Calculations on a (1 0 0) slab of monoclinic magnesium sesquicarbide (Mg2C3) (space group #12) (4.7 Å film) with N12-SX yield a theoretical smallest direct gap of 2.670 eV.
With DFT-PBEsol, we obtain for substitutional antimony on the tin site (next to 4 Ge) in trigonal Ge5SiSn2 (space group #156) (25% Sb) a theoretical gap between filled and empty levels of 0.000 eV.
Calculations on a thin film exposing the (110) face of molybdenum phosphide (MoP) (about 8 Å thick) with TM yield a density of states within about 0.2 eV of the Fermi level of 0.803 states/eV per atom.
With DFT (LDA), we obtain for a neutral vacancy on the plutonium sublattice (15-fold site) in rhombohedral B2CPu (space group #166) (24-atom cell, from the pure elements) (remark: doubtful: it includes the strain energy of another functional's geometry) a formation energy of 5.0 eV.
Calculations on orthorhombic K2O2Pd (space group #36) with DFT-r2SCAN yield a theoretical widest gap near the Fermi level of 1.810 eV and a theoretical gap between filled and empty levels of 1.810 eV.
Calculations on a (11-20) slab of trigonal Al3AsGaP3 (space group #156) (3.9 Å film) with DFT-HSE06 yield an electron affinity of 3.5 eV.
With DFT-r2SCAN, we obtain for monoclinic CMo2N3Nb2 (space group #10) a density of states within about 0.2 eV of the Fermi level of 0.256 states/eV per atom.
With r²SCAN+rVV10, we obtain for a (1 0 0) slab of tetragonal CoPt2 (space group #139) (4.0 Å film) a work function of 4.8 eV.
With DFT-HSE06, we obtain for substitutional sulfur on the phosphorus site in chalcopyrite zinc tin phosphide (space group #122) (1 in 16) a theoretical widest gap near the Fermi level of 1.270 eV and a theoretical gap between filled and empty levels of 0.000 eV. Experiment gives undoped ZnSnP2 (I-42d) a band gap of 1.66 eV.
With BEEF-vdW, we obtain for Ir substituting for Fe in MnFe2Al (space group I4/mmm) (1 in 16) a theoretical gap between filled and empty levels of 0.000 eV.
Calculations on a sheet of Mo2SeTe3 (space group C2/m) (2 layers) with DFT-HSE06 yield an electron affinity of 4.0 eV.
With r²SCAN+SOC, we obtain for monoclinic Hf2Si4Ta3 (space group #14) a theoretical band gap of 0.0 eV.
Calculations on neutral interstitial antimony in trigonal As2In3Sb (space group #164) (24-atom cell) with DFT-HSE06 yield a density of states within about 0.4 eV of the Fermi level of 0.255 states/eV per atom.
Calculations on a two-dimensional structure of trigonal BeCl6SbTl (space group #143) (1 layer) with rVV10 yield a hole mass (harmonic mean over directions) of 2.375 m_e.
Calculations on the (010) surface of Sc2MnRh3 (space group Cmmm) (13.1 Å film) with DFT-r2SCAN yield a magnetic moment of 0.8 μB per atom.
With DFT-PBEsol, we obtain for a thin film exposing the (110) face of SnZr8 (about 14 Å thick ({100} on the underlying cubic axes), with Sc for the outermost Zr) a mean distance to the nearest neighbour of 3.049 Å, a height between the outermost atoms of 11.25 Å and a distance from a replaced site to the nearest atom of the rest of the film of 3.008 Å.